DFT results

## V_O–S complex near the a-Al2O3/a-InGaZn4O7 interface, 0.2 Å into the amorphous Al2O3 from interface 1
HISS results
remark: one site in one model; a metastable level in HSE06; the same calculation in HSE06 missed its lab check
thermodynamic transition level ε(+1/0) relative to the valence band maximum of amorphous InGaZn4O7: 1.10 eV

## interstitial-type H defect near the boundary of non-crystalline HfO2 on non-crystalline InGaZn4O7, 6.4 Å into the amorphous InGaZn4O7 from interface 2, bonded to 1 O at charge +1, bonded to 1 Ga at charge -1
HSE06 results
remark: one site in one model; one charge is only metastable; this method missed its lab check
thermodynamic transition level ε(+1/0) relative to the valence band maximum of amorphous InGaZn4O7: 5.51 eV
separation between the amorphous InGaZn4O7 conduction-band edge and the +1/0 trap level, EC − Et: -3.04 eV
thermodynamic transition level ε(+1/0) relative to the valence band maximum of amorphous HfO2: 5.55 eV
separation between the amorphous HfO2 conduction-band edge and the +1/0 trap level, EC − Et: 0.01 eV
thermodynamic transition level ε(+1/-1) relative to the valence band maximum of amorphous InGaZn4O7: 3.57 eV
separation between the amorphous InGaZn4O7 conduction-band edge and the +1/-1 trap level, EC − Et: -1.09 eV